Computed values

Within isotropic Eliashberg theory in PBEsol, MgPd3H (space group Pm-3m, No. 221) is found to have a superconducting temperature by isotropic Eliashberg theory of 2.7 K.
Within r²SCAN+rVV10, for the best-conducting or the mean polarisation, NiAs-type beryllium telluride (space group P6_3/mmc, No. 194) is found to have an energy of the lowest plasmon for the best-conducting or the mean polarisation of 18.05 eV.
TiTaB2 (space group P-1) (no spin) was studied in r2SCAN meta-GGA, where its density equals 9.54 g/cm³, its cohesive energy equals 7.14 eV/atom and its states at Fermi level equals 0.339 per eV per atom.
Within r²SCAN+rVV10, Ca5P8 (space group C2/m, No. 12) is found to have a static dielectric constant of 15.3.